Q: What does PET-OMat-S (machine-learned potential) give for Co1 F6 W1 (space group R3̄, #148) (using the MnWF₆ cell parameters)?
A: The lowest zone-center optical phonon frequency (negative if imaginary) is 48.74 cm⁻¹.

Q: What does r2SCAN+rVV10 give for Hf2 S1 Se3 (space group P1̄, #2)?
A: The lowest zone-center optical phonon frequency (negative if imaginary) is 53.95 cm⁻¹.